## SiCl<sub>3</sub>OH(a) → SiCl<sub>2</sub>OH(a) + Cl(a) on Si-terminated Mo<sub>3</sub>Si(110) predosed to a coverage of 11.8 O atoms/nm², supercell area of 1.35 nm²
RPBE//rev-vdW-DF2 results
remark: the layer has a lower arrangement that the search missed; the surface itself rearranges
E<sub>TS</sub> relative to the gas-phase reactant: 1.52 eV

## splitting of surface-bound Al(CH<sub>3</sub>)<sub>2</sub>Cl into surface-bound Al(CH<sub>3</sub>)<sub>2</sub> and Cl on the Al/Ni-terminated (110) face of NiAl already carrying 22.4 adsorbed nickel atoms per square nanometer, supercell area of 0.94 nm²
RPBE//rev-vdW-DF2 results
remark: the surface itself rearranges; the layer rearranges into a higher form than its reference, and a lower one may exist
E<sub>TS</sub> relative to the gas-phase reactant: -1.17 eV
E<sub>TS</sub>(covered) − E<sub>TS</sub>(clean), both relative to the gas phase: -1.22 eV